DFT results

r2SCAN ΔSCF on r2SCAN+rVV10 geometries run on α-cristobalite SiO2(101) slab with single (Q3) silanols at a coverage of 4.9 nm⁻², C atom (in C9H22O4V; bonded to 3 H and C; one of 6 alike) of the adsorbed product of the step O-H* + VO(OiPr)3 → O-V(OH)(OiPr)3*, at a coverage of 0.61/nm² (remark: not checked against measurements; the product may have lower forms) finished: core-level C 1s binding-energy shift (relative to C bonded to 3 H and C in gaseous VO(OiPr)3) = 0.04 eV, initial-state part of the C 1s shift (relative to C bonded to 3 H and C in gaseous VO(OiPr)3) = 0.59 eV, final-state (screening) part of the C 1s shift (relative to C bonded to 3 H and C in gaseous VO(OiPr)3) = -0.55 eV